DFT results

## initially clean buckled-dimer Si(100)-p(2×2) with 13.5 F atoms added per nm², one impact of a neutral 25 eV Xe atom, incident along the surface normal, on a trajectory passing 0.72 Å from the F atom 1.0 Å above the top and 1.81 Å from the Si atom 0.2 Å below the top, substrate at 0 K, at the moment of maximum force on the projectile
r²SCAN molecular dynamics results
remark: the total energy wasn't well conserved; one trajectory, not a mean
kinetic energy carried by the projectile: 16.60 eV

## hydroxylated monoclinic HfO2(001), with 7.6 bridging OH per nm², after adding 7.6 HF per nm², one impact of a neutral 25 eV Ar atom, incident along the normal, on a line that passes 1.80 Å from H 0.1 Å above the top and 0.96 Å from F 0.9 Å below the top, slab at 0 K, at the moment of the greatest force on the projectile
r²SCAN molecular dynamics results
remark: the total energy wasn't well conserved; one trajectory, not a mean
kinetic energy carried by the projectile: 13.45 eV

## α-quartz SiO2(0001) bearing 9.7 nm⁻² geminal silanols, OH-to-F exchanged at 9.7 nm⁻², one impact of a neutral 25 eV Ar atom, vertical incidence, aimed 0.1 Å from the highest Si, line passing 0.91 Å from an F at z = +1.3 Å and 0.10 Å from an Si at z = 0 (z up from the top), slab 0 K, depth below the host's top atom, negative above
r²SCAN molecular dynamics results
remark: the total energy wasn't well conserved; one trajectory, not a mean
kinetic energy carried by the projectile 1.2 fs into the trajectory: 25.00 eV
kinetic energy carried by the projectile 7.1 fs into the trajectory: 24.87 eV
kinetic energy carried by the projectile 13 fs into the trajectory: 23.46 eV
kinetic energy carried by the projectile 20.4 fs into the trajectory: 15.19 eV
kinetic energy carried by the projectile 29.8 fs into the trajectory: 8.00 eV
kinetic energy carried by the projectile 44.2 fs into the trajectory: 2.17 eV

## monolayer of MoS2, one impact of a neutral 25 eV Cl atom, incident along the normal, on a line that passes 1.44 Å from S at the top and 1.89 Å from S at the top, slab at 0 K, depths below the host's highest atom, negative above it
r²SCAN molecular dynamics results
remark: the total energy wasn't well conserved; one trajectory, not a mean
kinetic energy carried by the projectile 29.9 fs into the trajectory: 9.98 eV
kinetic energy carried by the projectile 39.3 fs into the trajectory: 6.39 eV
kinetic energy carried by the projectile 182.4 fs into the trajectory: 2.16 eV
kinetic energy carried by the projectile 322 fs into the trajectory: 0.27 eV
kinetic energy carried by the projectile 489.9 fs into the trajectory: 0.05 eV
kinetic energy carried by the projectile 700.2 fs into the trajectory: 0.24 eV